Calculations on Mg5Y in P4/mmm with DFT-r2SCAN yield a smallest magnesium–magnesium separation d_min of 3.07 angstrom and a minimum yttrium–magnesium bond distance d_min of 3.32 angstrom. With DFT-r2SCAN, we obtain for Tb2Mg3Ni2 in Cmmm a smallest nickel–nickel separation d_min of 2.50 angstrom, a minimum terbium–nickel bond distance d_min of 2.77 angstrom, a minimum magnesium–nickel bond distance d_min of 2.84 angstrom and a smallest magnesium–magnesium separation d_min of 3.16 angstrom. With DFT-r2SCAN, we obtain for SrPd4Cu2Ga in R-3m a minimum palladium–gallium bond distance d_min of 2.43 angstrom, a minimum palladium–copper bond distance d_min of 2.52 angstrom and a minimum strontium–palladium bond distance d_min of 3.13 angstrom. With DFT-r2SCAN, we obtain for CGeLaMn2 in Cmcm a minimum manganese–carbon bond distance d_min of 1.93 angstrom, a minimum manganese–germanium bond distance d_min of 2.57 angstrom and a minimum lanthanum–carbon bond distance d_min of 2.76 angstrom. With DFT-r2SCAN, we obtain for Ti6VMn2 in C2/m a minimum vanadium–manganese bond distance d_min of 2.54 angstrom and a minimum titanium–manganese bond distance d_min of 2.70 angstrom. Calculations on LaNiPdSb2 in P4/nmm with DFT-r2SCAN yield a minimum nickel–antimony bond distance d_min of 2.57 angstrom, a minimum palladium–antimony bond distance d_min of 2.63 angstrom and a minimum lanthanum–nickel bond distance d_min of 3.31 angstrom. With DFT-r2SCAN, we obtain for Ge2LaPtRu in P4/nmm a minimum ruthenium–germanium bond distance d_min of 2.47 angstrom, a minimum platinum–germanium bond distance d_min of 2.52 angstrom and a minimum lanthanum–ruthenium bond distance d_min of 3.28 angstrom. With DFT-r2SCAN, we obtain for V4Zn5 in I4/mmm a smallest vanadium–vanadium separation d_min of 2.54 angstrom and a smallest zinc–zinc separation d_min of 2.56 angstrom. Calculations on Ga2Zn7 in P-31m with DFT-r2SCAN yield a smallest zinc–zinc separation d_min of 2.64 angstrom and a minimum zinc–gallium bond distance d_min of 2.72 angstrom. Calculations on Ca2Ir3PtSi4 in P-4m2 with DFT-r2SCAN yield a minimum iridium–silicon bond distance d_min of 2.40 angstrom, a minimum platinum–silicon bond distance d_min of 2.45 angstrom and a minimum calcium–iridium bond distance d_min of 3.12 angstrom. With DFT-r2SCAN, we obtain for FeGaY in C2/m a smallest iron–iron separation d_min of 2.42 angstrom, a minimum iron–gallium bond distance d_min of 2.45 angstrom and a minimum yttrium–iron bond distance d_min of 2.68 angstrom. Calculations on ClH2Pr in R-3m with r2SCAN+rVV10 yield a minimum praseodymium–hydrogen bond distance d_min of 2.28 angstrom and a minimum hydrogen–chlorine bond distance d_min of 2.88 angstrom. With DFT-r2SCAN, we obtain for MoTa2Ti in P4/mmm a minimum tantalum–molybdenum bond distance d_min of 2.76 angstrom and a minimum titanium–tantalum bond distance d_min of 2.87 angstrom. With r2SCAN+U+rVV10, we obtain for Br6CoMg2 in P-31m a minimum cobalt–bromine bond distance d_min of 2.61 angstrom and a minimum magnesium–bromine bond distance d_min of 2.66 angstrom. With r2SCAN+rVV10, we obtain for AgLi2S4V in P-42m a minimum vanadium–sulfur bond distance d_min of 2.17 angstrom, a minimum lithium–sulfur bond distance d_min of 2.41 angstrom and a minimum silver–sulfur bond distance d_min of 2.50 angstrom. Calculations on C14H7ClN4O5 in P-1 with r2SCAN+rVV10 yield a minimum carbon–chlorine bond distance d_min of 1.72 angstrom. Calculations on NiSn5Y3 in P-62m with DFT-r2SCAN yield a minimum nickel–tin bond distance d_min of 2.77 angstrom, a minimum yttrium–nickel bond distance d_min of 2.91 angstrom and a smallest tin–tin separation d_min of 3.05 angstrom. With r2SCAN+rVV10, we obtain for α-Ce(SO4)2·4H2O a minimum hydrogen–oxygen bond distance d_min of 0.98 angstrom, a minimum sulfur–oxygen bond distance d_min of 1.47 angstrom and a minimum cerium–oxygen bond distance d_min of 2.32 angstrom. Calculations on Cs2Li2P2Se6 in C2/m with r2SCAN+rVV10 yield a minimum phosphorus–selenium bond distance d_min of 2.19 angstrom, a minimum lithium–selenium bond distance d_min of 2.58 angstrom and a minimum cesium–selenium bond distance d_min of 3.69 angstrom. Calculations on Tl2BaSnTe4 in I-42m with r2SCAN+rVV10 yield a minimum tin–tellurium bond distance d_min of 2.80 angstrom, a minimum thallium–tellurium bond distance d_min of 3.37 angstrom and a minimum barium–tellurium bond distance d_min of 3.45 angstrom. With r2SCAN+U, we obtain for Bi2CuO6Pt in P21/c a minimum copper–oxygen bond distance d_min of 1.96 angstrom, a minimum platinum–oxygen bond distance d_min of 2.02 angstrom and a minimum bismuth–oxygen bond distance d_min of 2.25 angstrom. Calculations on Ca3CuGa3 in C2/m with DFT-r2SCAN yield a minimum copper–gallium bond distance d_min of 2.48 angstrom, a smallest gallium–gallium separation d_min of 2.57 angstrom and a minimum calcium–gallium bond distance d_min of 3.09 angstrom. With DFT-r2SCAN, we obtain for LaSe6Y5 in C2/m a minimum yttrium–selenium bond distance d_min of 2.83 angstrom and a minimum lanthanum–selenium bond distance d_min of 2.99 angstrom. With DFT-r2SCAN, we obtain for HfTiCSe in P63mc a minimum titanium–carbon bond distance d_min of 2.21 angstrom, a minimum hafnium–carbon bond distance d_min of 2.28 angstrom and a minimum titanium–selenium bond distance d_min of 2.65 angstrom.